Simulation summary

Crystal & Space group & Case & Method & Remark & Freestanding-film absorptance A(589 nm) [%] & Freestanding-film absorptance A(193 nm) [%] \\
\hline
(100)-oriented O3 Pb1 Sn1 surface & C2/m & film thickness 6.3 Å & HSE06 & - & 0.000 & 7.209 \\
(010)-oriented Hf1 O4 Zn2 surface & Pbam & film thickness 14.4 Å & r2SCAN & - & 0.000 & 22.95 \\
(001)-oriented rock-salt KBr surface & - & film thickness 16.4 Å & mTASK & doubtful & 0.000 & 0.004 \\
(100)-oriented Cs1 H2 I1 surface & Pmmn & film thickness 10.8 Å & HSE06 & - & 0.000 & 13.17 \\
(001)-oriented rock-salt CdO surface & - & film thickness 21.2 Å & SOGGA & - & 6.574 & 28.24 \\
Ga1 N1 & - & (110)-oriented film, thickness ≈ 8 Å, In substituted for the outermost Ga & PBEsol & - & 10.65 & 19.16 \\
Pt1 S2 & P6$_3$mc & free-standing 2D crystal, 4 ML & rev-vdW-DF2 & - & 38.29 & 33.90 \\
(11$\bar{2}$0)-oriented Ag1 Sc1 Sn1 surface & P$\bar{6}$m2 & film thickness 11.7 Å & PBEsol & - & 19.77 & 12.84 \\